r²SCAN gives KSrCO3F (space group P-6m2) an electron effective mass of 0.61 electron masses. PBE gives strontium titanium trioxide (space group R3m) an electron effective mass of 0.82 electron masses. As measured, SrTiO3 (Pm-3m) has an electron mass of 1.3 m_e (density-of-states, degenerate n-type, Schottky barrier tunnelling). PBE predicts that strontium aluminum niobate (space group P4/mmm) has an electron effective mass of 0.40 electron masses. PBE predicts that ordered Ga<sub>0.75</sub>Al<sub>0.25</sub>N (space group Pm) has an electron effective mass of 0.21 electron masses.